LaPtAuAl2, (100) film, about 9 Å thick (on the ordered crystal's own axes), with Ga for the outermost Al; DFT-PBEsol; mean nearest-neighbor separation: 2.631 Å; thickness between the outermost atoms: 6.897 Å; first-neighbor distance from a substitutional site to the film's host atoms: 2.522 Å
PbCd2SeTe2 in Cm, monoclinic, (010) surface plane, 4.5 Å slab; DFT-HSE06; mean nearest-neighbor separation: 2.712 Å; distance between the top and bottom atomic planes of the slab: 2.928 Å; smallest interatomic separation: 2.572 Å
Ag5Cu4 intermetallic in P31m, trigonal, (10-10) surface plane, 8.3 Å slab; DFT (LDA) (remark: doubtful: it includes the strain energy of another functional's geometry); surface energy: 1.42 J/m^2
Mn8Co intermetallic in I4/mmm, tetragonal; MEAM (force field) (remark: not the ground state); C44: 63.96 GPa; Poisson's ratio (Hill): 0.366; speed of sound (longitudinal, polycrystalline): 5.154 km s⁻¹; speed of sound (shear waves, polycrystal): 2.367 km s⁻¹; Debye temperature Θ_D from the average sound velocity: 344.5 K
GeSi3C in R-3m, (11-20) surface, 7.2 Å film; mBEEF; near-Fermi-level density of states (DOS, window half-width ≈ 0.2 eV): 0.252 states/eV per atom
Ba2SnTiO6 in Fm-3m; DFT-PBEsol; calculated maximum gap around the Fermi energy: 2.958 eV; calculated occupied-unoccupied gap: 2.958 eV
Bi2Si3O9 in P6_3/m, hexagonal, Bi-site Na (Na_{Bi}), 1-in-4 replacement; DFT-HSE06 (remark: doubtful: it includes the strain energy of another functional's geometry); substitutional energy: 2.49 eV
HfTiNi2 in P21/m; DFT-HSE06; calculated E_gap: 0.00 eV
Sn3PtS4Se4 in P3m1, trigonal, Sn-site Ga (Ga_{Sn}) (site 1 of 3), 1-in-9 replacement; DFT-r2SCAN; calculated maximum gap around the Fermi energy: 0.467 eV; calculated occupied-unoccupied gap: 0.000 eV
Ba3Sr2Pd in Immm; DFT (LDA); near-Fermi-level density of states (DOS, window half-width ≈ 0.2 eV): 1.008 states/eV per atom
SrCa2PdAl3Ge2 in Amm2, orthorhombic; DFT (LDA); calculated E_gap: 0.00 eV
Ge2Si7C in R3m, rhombohedral, (11-20) surface plane, 7.5 Å slab; vdW-DF (remark: doubtful: it includes the strain energy of another functional's geometry); surface energy: 0.97 J/m^2
Y3AuAl3Si2 in P-62m, (10-10) surface, 17.9 Å film; r2SCAN+SOC; WF: 2.81 eV
CaRh2GaSi in P4/nmm, (100) surface, 6.2 Å film; HISS (remark: doubtful: it includes the strain energy of another functional's geometry); surface energy: 1.43 J/m^2
lanthanum ruthenium silicide (LaRuSi2) in P2_1/m, monoclinic, (010) surface plane, 4.1 Å slab; HISS+SOC (remark: doubtful); near-Fermi-level density of states (DOS, window half-width ≈ 0.2 eV): 0.369 states/eV per atom
Al5As4Sb in Cm, monoclinic, As-site Te (Te_{As}) (site 2 of 4), 1-in-20 replacement; DFT (LDA) (remark: doubtful: it includes the strain energy of another functional's geometry); substitutional energy: 0.99 eV
tantalum vanadium carbide (Ta2V2C3) in C2/m, monoclinic; PET-OMAD-S (machine-learned potential); E_form: -0.68 eV per atom
tin germanide (SnGe4) in I4_1/a, tetragonal; DFT-r2SCAN; E_form: 0.02 eV per atom
niobium nickel silicide (NbNi2Si2) in I4/mmm, tetragonal, Ni-site Al (Al_{Ni}), 1-in-10 replacement; DFT-PBEsol; substitutional energy: 1.06 eV
B2 TiCo, Ti-site Cr (Cr_{Ti}), 1-in-16 replacement; DFT-r2SCAN; cell parameter a: 2.981 Å; average of the 8 shortest interatomic distances from the doping site: 2.610 Å; ΔV/V (per-atom volumes): -0.688 %
ZrAuIn intermetallic in P6_3/mmc, hexagonal, (11-20) surface plane, 4.8 Å slab; DFT-r2SCAN; mean nearest-neighbor separation: 2.774 Å; distance between the top and bottom atomic planes of the slab: 3.128 Å; smallest interatomic separation: 2.634 Å
SrBe2P2 in I4/mmm; DFT-r2SCAN; hole effective mass (harmonic mean over directions): 0.251 m0
barium ruthenium iron oxide (Ba2RuFeO6) in Fm-3m, cubic, O-site N (N_{O}), 1-in-24 replacement; DFT-r2SCAN (remark: not the ground state); near-Fermi-level density of states (DOS, window half-width ≈ 0.4 eV): 0.141 states/eV per atom; spin polarization ratio near the Fermi energy: -29.63 %; highest spin moment of any atom: 3.961 μB
Sr2Ca in I4/mmm; AM05; near-Fermi-level density of states (DOS, window half-width ≈ 0.2 eV): 1.310 states/eV per atom